- bixbyite Y2O3, F–Al complex (F_O–Al_Y), C1 geometry, q = +1: PBEsol at r²SCAN's lattice average distance between the defect Al atom and 4 neighboring O atoms 1.881 angstrom, average distance between the defect F atom and 3 neighboring Y atoms 2.287 angstrom